Computed values

amorphous-phase InGaZnO₄, In atom (neighbours O at 2.12, 2.14, 2.21 and 2.31 Å; H at 1.80 Å; nearest metal In at 3.14 Å; 1.8 Å from the defect) at an O vacancy holding one H (charge -1; as H on metal; the missing O was bonded to 2 In and 2 Zn; nearest metals In at 2.0 Å, Zn at 2.0 Å, In at 2.5 Å, Zn at 2.8 Å and Ga at 3.6 Å) / DFT (r2SCAN) (remark: such values missed their lab check, which had only other elements; a learned potential made the glass; it may ionize in a larger cell; metals trap two of the electrons, and in HSE06 such forms are almost never as stable as charge +1) / ¹¹⁵In NQCC (C_Q): -301 MHz / asymmetry ηQ of the quadrupole coupling tensor: 0.82